Calculated properties

Q: What does TPSS give for cubic Zr4Pt7Ge6 (space group Im-3m, No. 229) (remark: doubtful: it includes the strain energy of another functional's geometry)?
A: The enthalpy of formation is -0.76 eV/atom.

Task: estimate the r²SCAN result for WMoO6 (space group R3m).
Answer: enthalpy of formation -2.19 eV/atom

Q: What does PBEsol give for hexagonal PdCo3 (space group P-6m2, No. 187)?
A: The enthalpy of formation is 0.08 eV/atom.

Q: What does PBEsol give for tetragonal Ba9Ge4O (space group I4/m, No. 87)?
A: The enthalpy of formation is -0.79 eV/atom.

Q: What does RPA@r2SCAN give for NaLi2IrH6 (space group P-3m1)?
A: The enthalpy of formation is -0.41 eV/atom.

Task: estimate the PET-MAD-S 1.6 (machine-learned potential) result for tetragonal SrPd2Sn2 (space group P4/nmm, No. 129).
Answer: enthalpy of formation -0.75 eV/atom

Task: estimate the PBEsol result for orthorhombic TaMoN2 (space group Pmm2, No. 25).
Answer: enthalpy of formation -0.96 eV/atom

Q: What does r2SCAN+D3(BJ) give for orthorhombic InAl3AsSb3 (space group Amm2, No. 38)?
A: The enthalpy of formation is -0.27 eV/atom.

Task: estimate the PET-OMat-S (machine-learned potential) result for tetragonal Sc3IrZn2 (space group P4/mmm, No. 123).
Answer: enthalpy of formation -0.61 eV/atom

Task: estimate the HSE06 result for ZnAlNO (space group Pmc21).
Answer: enthalpy of formation -1.61 eV/atom

Q: What does mBEEF give for Sn3TiSSe7 (space group Cm) (remark: doubtful: it includes the strain energy of another functional's geometry)?
A: The enthalpy of formation is -0.51 eV/atom.

Q: What does r²SCAN give for orthorhombic TaNiGa (space group Cmcm, No. 63)?
A: The enthalpy of formation is -0.30 eV/atom.

Q: What does r²SCAN give for BeHgZn2Te4 (space group R3m)?
A: The enthalpy of formation is -0.40 eV/atom.

Task: estimate the r²SCAN result for Sc6GeTe3Se2 (space group C2/m).
Answer: enthalpy of formation -1.48 eV/atom

Q: What does r²SCAN give for monoclinic SrLaAsSe (space group C2, No. 5)?
A: The enthalpy of formation is -2.05 eV/atom.

Q: What does vdW-DF2 give for triclinic CaGe2O5 (remark: doubtful: it includes the strain energy of another functional's geometry)?
A: The enthalpy of formation is -2.14 eV/atom.

Task: estimate the rev-vdW-DF2 result for trigonal Ta2SiSeTe (space group P3m1, No. 156).
Answer: enthalpy of formation -0.40 eV/atom

Task: estimate the r²SCAN result for tetragonal Ce2MnIr4As3 (space group P-4m2, No. 115) (remark: not the ground state; doubtful: the cell isn't fully relaxed).
Answer: enthalpy of formation -0.84 eV/atom

Task: estimate the PET-MAD-S 1.6 (machine-learned potential) result for trigonal Ta2TiGe3C6 (space group P3m1, No. 156).
Answer: enthalpy of formation 0.14 eV/atom

Task: estimate the r2SCAN+rVV10 result for HfRuI6 (space group P-31m).
Answer: enthalpy of formation -0.99 eV/atom

Task: estimate the r2SCAN+D3(BJ) result for monoclinic C12H14N2O2Se4 (space group P21/c, No. 14).
Answer: enthalpy of formation -0.14 eV/atom

Q: What does r2SCAN-L give for hexagonal Ti3Cu4SiGe (space group P-6, No. 174) (remark: doubtful: it includes the strain energy of another functional's geometry)?
A: The enthalpy of formation is -0.36 eV/atom.

Q: What does HSE06 give for tetragonal Nb8Cr (space group I4/mmm, No. 139)?
A: The enthalpy of formation is 0.15 eV/atom.

Q: What does PBEsol give for orthorhombic Zr2N2Te (space group Immm, No. 71)?
A: The enthalpy of formation is -1.49 eV/atom.

Q: What does SCAN give for monoclinic K4ThO4 (space group C2/m, No. 12) (remark: doubtful: it includes the strain energy of another functional's geometry)?
A: The enthalpy of formation is -2.29 eV/atom.

Q: What does AM05 give for cubic W3Ni (space group Pm-3n, No. 223) (remark: doubtful: it includes the strain energy of another functional's geometry)?
A: The enthalpy of formation is 0.13 eV/atom.

Task: estimate the PBEsol result for trigonal Nb5CrC3N3 (space group P3m1, No. 156).
Answer: enthalpy of formation -0.71 eV/atom

Q: What does PET-OMat-S (machine-learned potential) give for monoclinic Ge4S3Te (space group C2/m, No. 12)?
A: The enthalpy of formation is -0.14 eV/atom.

Q: What does MS-B86bl give for tetragonal HfTiN2O (space group I4mm, No. 107)?
A: The enthalpy of formation is -1.99 eV/atom.

Q: What does PBEsol give for rhombohedral Mg3HgZn3S7 (space group R3m, No. 160)?
A: The enthalpy of formation is -0.96 eV/atom.

Q: What does PBEsol give for orthorhombic AgZn2GaS4 (space group Aem2, No. 39)?
A: The enthalpy of formation is -0.64 eV/atom.

Q: What does PET-OMat-S (machine-learned potential) give for orthorhombic MnFePtNi (space group Pmmm, No. 47)?
A: The enthalpy of formation is -0.17 eV/atom.